First-principles data

At the DFT (r2SCAN) level, tetragonal titanium monotelluride (TiTe) [I4₁md] shows a plasma frequency of 0.81 eV, an RMS Fermi velocity of 2.22 ×10⁵ m/s, a ρλ of 183 ×10⁻¹⁶ Ω m², a lowest plasma frequency ω_p of 0.58 eV, a highest plasma frequency ω_p in any direction of 0.91 eV and a ρλ along the most favorable axis of 151 ×10⁻¹⁶ Ω m².
At the DFT (r2SCAN) level, hexagonal Mg₃NiRh₂Sn₃ intermetallic [P-62m] shows a plasma frequency of 4.38 eV, an RMS Fermi velocity of 5.99 ×10⁵ m/s, a ρλ of 16.9 ×10⁻¹⁶ Ω m², a lowest plasma frequency ω_p of 4.27 eV, a highest plasma frequency ω_p in any direction of 4.43 eV and a ρλ along the most favorable axis of 16.1 ×10⁻¹⁶ Ω m².
According to DFT (r2SCAN), trigonal Rh₂VO₆ (rhodium vanadium oxide) [P321] has a plasma frequency of 0.98 eV, an RMS Fermi velocity of 0.97 ×10⁵ m/s, a ρλ of 53.4 ×10⁻¹⁶ Ω m², a lowest plasma frequency ω_p of 0.86 eV, a highest plasma frequency ω_p in any direction of 1.19 eV and a ρλ along the most favorable axis of 38.0 ×10⁻¹⁶ Ω m².
At the DFT (r2SCAN) level, monoclinic Cu₄AuAl intermetallic [C2/m] shows a plasma frequency of 8.09 eV, an RMS Fermi velocity of 10.6 ×10⁵ m/s, a ρλ of 8.24 ×10⁻¹⁶ Ω m², a lowest plasma frequency ω_p of 7.86 eV, a highest plasma frequency ω_p in any direction of 8.44 eV and a ρλ along the most favorable axis of 7.77 ×10⁻¹⁶ Ω m².